Simulation summary

Formula, Space group, Method, Remark, Mixing energy relative to Co3Pt and Mn3Pt in the Pm-3m structure [meV/atom]
MnCo5Pt2, I4/mmm, r2SCAN meta-GGA, doubtful, -39.16